- first transition state in the aqueous cleavage of the Ge-Te bond of GeH2(OH)-TeGeH3 (a cluster model of GeTe) by acid hydrolysis with H3O⁺, 3 further explicit waters, etchant at 1 mol/L, direct path with no adduct; at this point: 3 H transfers: ωB97M-V/SMD//B3LYP-D4 Wiberg bond order between the central Ge and the leaving Te 0.89, q_IAO(central Ge) 0.81 e, IAO charge on the leaving Te 0.24 e
- intermediate of the GeH2(OH)-TeGeH3 + HF reaction (GeTe cluster model, Ge–Te cleavage, in water), 3 further explicit waters, etchant at 1 mol/L, associative path; at this point: adduct: ωB97M-V/SMD//B3LYP-D4 Wiberg bond order between the central Ge and the leaving Te 0.65, q_IAO(central Ge) 0.95 e, IAO charge on the leaving Te -0.47 e, Wiberg bond index (WBI) for the new Ge-F bond 0.37